{"compound": "P vacancy near the HfO₂/InP(001) (In-terminated) interface", "system": "4.9 Å into the InP from interface 2, the lower cation-terminated (001) face of InP against HfO2, at a site bonded to 4 In", "method": "hybrid DFT (HSE06)", "remark": "one site in one model; a metastable level; this method missed its lab check; includes rebonding", "vertical transition level relative to the valence band maximum of InP, q = 0 → -1 [eV]": 1.27, "E_relax after vertical transition (0 → -1) [eV]": 0.55, "vertical transition level relative to the valence band maximum of InP, q = -1 → 0 [eV]": 0.31, "E_relax after vertical transition (-1 → 0) [eV]": 0.41, "mass-weighted structural difference between the equilibrium geometries in charge states 0 and -1 [amu^½ Å]": 7.3}